DFT results

When BiIn2Ni6Sb (space group P-6m2) is calculated with PBEsol, the cell volume per atom is 15.6 A^3/atom. We ran r2SCAN-L on Sn3As2Se6 (space group P-3) and found that its cell volume per atom is 28.7 A^3/atom. We ran PET-MAD-S 1.6 (machine-learned potential) on Pt2Nb3 (space group I4/mmm) and found that its bulk modulus K is 171 GPa. When Ti7Te (space group Fm-3m) (pressure: 12 GPa) is calculated with PBEsol+SOC, the theoretical electronic band gap is 0.00 eV.